Computed values

crystal, space group, functional, result
orthorhombic Ca₃YSe₄, "Cmmm, no. 65", r2SCAN+rVV10, interband ε2 (3 eV) 0.30; interband ε2 (5 eV) 5.5
monoclinic AgZn₄Ga₅, "C2/m, no. 12", r2SCAN, "electrons per atom (filled shells, Ga 4p) 2.4; band centre from the Fermi level (filled shells, Ga 4p) -3.91 eV"
triclinic C₁₆H₁₂N₄S₂, "P1̄, no. 2", r2SCAN+rVV10, mean electron mass 2.30 m_e
Sc2MgHfRh4, R-3m, r2SCAN, colour CIELAB (L*) 73; colour CIELAB (a*) 6; colour CIELAB (b*) 14; colour CIELAB (C*) 16
orthorhombic VPd₆Cu₅, "Cmmm, no. 65", r2SCAN, mean Bader charge (V) 1.31 e; mean Bader charge (Pd) -0.38 e; mean Bader charge (Cu) 0.20 e
monoclinic RbTl₂MoBr₆, "P2₁/c, no. 14", r2SCAN+U+rVV10, other spins edge below the valence band top 0.39 eV; other spins edge above the conduction band bottom 0.57 eV
orthorhombic ScZr₂NiIr₂Al₃, "Amm2, no. 38", r2SCAN, field gradient Vzz (Sc) 2.62 ×10²¹ V/m²; field gradient's asymmetry (Sc) 0.17; quadrupole coupling size (Sc) 14.0 MHz; highest NQR line (Sc) 2.98 MHz; field gradient Vzz (Zr) 6.10 ×10²¹ V/m²; field gradient's asymmetry (Zr) 0.60
trigonal Y₂MnFeCl₂, "P3m1, no. 156", r2SCAN+rVV10, reflectance (450 nm) 33 %; reflectance (550 nm) 37 %; reflectance (633 nm) 34 %; reflectance (650 nm) 34 %